First-principles data

r²SCAN predicts that Ba2Cu2ThS5 [C2/m] has a Pugh's ratio B/G of 1.76, a longitudinal sound velocity of 4.11 km s⁻¹, a sound velocity v_T (shear mode) of 2.34 km s⁻¹, a mean sound speed of 2.60 km s⁻¹, a Debye temperature (Θ_D) of 268 K and a κ_L,min of 0.59 W/m-K. r²SCAN predicts that Pd6Zn5In [Cmmm] has an optical absorption per unit volume of a small spherical particle in water between 400 and 700 nm of 26 μm²/μm³ and an optical absorption per unit volume of a small spherical particle in water between 700 and 1350 nm of 4.9 μm²/μm³. r2SCAN+rVV10 gives Rb3Y2NpSe6 [C2/m] a mean atoms-in-molecules (AIM) basin volume for Rb of 28.3 Å^3, a mean atoms-in-molecules (AIM) basin volume for Y of 15.5 Å^3, a mean atoms-in-molecules (AIM) basin volume for Np of 22.3 Å^3 and a mean atoms-in-molecules (AIM) basin volume for Se of 38.6 Å^3. r2SCAN+U predicts that SrPb2CrF8 [P-1] has a volume of 16 Å³ per atom. r²SCAN gives SrNiGe [Pnma] a d_NN(Ni–Ge) of 2.29 Å and a d_NN(Sr–Ni) of 2.97 Å. r2SCAN+rVV10 predicts that C10H8CoN6O4S2 [P-1] has a Pugh's ratio B/G of 2.37, a longitudinal sound velocity of 4.02 km s⁻¹, a sound velocity v_T (shear mode) of 2.09 km s⁻¹, a mean sound speed of 2.34 km s⁻¹, a Debye temperature (Θ_D) of 315 K and a κ_L,min of 0.93 W/m-K. r²SCAN gives Mg4ZnGa [R-3m] a zz component of the Zn electric-field-gradient tensor in its principal axis system of -0.96 ×10²¹ V/m², a Zn quadrupolar asymmetry parameter η_Q of 0.00, an absolute value of eQV_zz/h at the zinc nucleus of 2.82 MHz, a highest ν_NQR(Zn) of 0.847 MHz, a zz component of the Ga electric-field-gradient tensor in its principal axis system of 1.79 ×10²¹ V/m² and a Ga quadrupolar asymmetry parameter η_Q of 0.00. r²SCAN predicts that Ba4PtAg2 [C2/m] has a density of states at the Fermi level of 0.57 per eV per atom. r²SCAN predicts that Sc4AuSnO [Cmcm] has a L* value of 75, a CIELAB a* (+ red, − green) of 1, a CIE b* of 5 and a chroma (C*_ab) of 5. r²SCAN predicts that Tl3Sc2SbS6 [C2/m] has a volume of 24 Å³ per atom. r²SCAN gives MgPd4Ga2Al [R-3m] a volume of 15 Å³ per atom. r2SCAN+U gives Ba2La2Cu2Fe2O11 [P4mm] a d_NN(Fe–O) of 1.77 Å, a d_NN(Cu–O) of 1.91 Å, a d_NN(La–O) of 2.65 Å and a d_NN(Ba–O) of 2.79 Å.